Calculated properties

At the HSE12 level, monoclinic GeTiO$_{4}$ [Cc] (under biaxial strain of -2% in the (100) plane) shows a cell volume per atom of 20.7 Å^3/atom.